DFT results

r²SCAN gives NbW (P4/nmm) an abs. cross section per particle volume (small sphere in water, 400–700 nm) of 12 μm²/μm³ and an abs. cross section per particle volume (small sphere in water, 700–1350 nm) of 4.4 μm²/μm³.